First-principles data

DFT (r2SCAN) predicts that AcAlO3 (Pm-3m) has an electron-phonon coupling λ with 0.05 electrons per atom in r2SCAN of 0.255, a logarithmic mean energy of the phonons that couple with 0.05 electrons per atom in r2SCAN of 23.0 meV, a superconducting temperature by anisotropic theory with 0.05 electrons per atom in r2SCAN of 0.0 K and a superconducting temperature with 0.05 electrons per atom in r2SCAN of 0.0 K.
DFT (r2SCAN) gives Sc5SbSe4 (#166) a net moment of 0.0 μB per atom.
DFT (r2SCAN) gives Rh2TiGe (#139) a shear modulus of 79 GPa and a Young's modulus of 211 GPa.
When NiSeO4 (Cmcm) is measured, the density is 4.808 g/cm³ (NiSO4 type, 298 K, X-ray density, X-ray powder diffraction). r²SCAN+U predicts that NiSeO4 (Cmcm) has a density of 4.77 g/cm³ and an energy above competing phases of -79 meV/atom.